First-principles data

Within r2SCAN with a full core hole, an O atom (neighbours Ga at 1.88 Å (which has 4 O), Zn at 2.04 Å (3 O), In at 2.12 Å (5 O), Zn at 2.15 Å (5 O); 2.56 Å from the defect) at an O vacancy (charge 0; the missing O was bonded to 2 In and 2 Zn; nearest metals In at 1.8 Å, Zn at 2.0 Å, Zn at 2.1 Å, In at 2.4 Å and Zn at 3.2 Å) in amorphous In-Ga-Zn oxide (In:Ga:Zn = 3:1:1) (1 eV broadening, energy scale calibrated to ZnO's measured peak) (remark: such values missed their lab check; a learned potential made the glass) is found to have an onset of the O K-edge absorption (where the cross-section reaches 0.25 Mb) of 531.98 eV, a centroid of the O K-edge absorption (over 528 to 548 eV) of 538.43 eV, a peak energy of the O K-edge absorption (1st of 2 peaks) of 534.6 eV and a peak energy of the O K-edge absorption (2nd of 2 peaks) of 538.0 eV. Si vacancy in TiSi2 (Cmcm) was studied in r2SCAN + transition-state theory with r2SCAN vibrations (remark: this method missed its lab check on diffusion in compounds), where its log10 of the defect's own diffusion coefficient in cm²/s at 300 °C (along b) equals -16.5. dissociative electron attachment to gas-phase SiFBr$_2$I yielding SiFBrI⁻ + Br was studied in r2SCAN-D4//ωB97X-D3(BJ) (remark: not checked against measurements), where its thermochemical threshold energy at 0 K equals 0.93 eV. an isolated pair of neutral Ru and Pb atoms (lowest electronic state found, the interaction energy over the bare nuclei's repulsion) was studied in scalar-relativistic r2SCAN (remark: not checked against measurements; lacks spin-orbit coupling, which matters here), where its screening function (1.8 Å apart) equals 0.000267, its screening function (2 Å apart) equals 4.08e-05, its screening function (2.2 Å apart) equals -6.84e-05 and its screening function (2.4 Å apart) equals -0.000114.